Simulation summary

rev-vdW-DF2 gives Al(CH3)2Cl(a) → Al(CH3)Cl(a) + CH3(a), θ-CuAl2(001), Al termination (remark: this method puts whole depositions too far uphill) a Δ_rE for separately adsorbed species of -0.08 eV.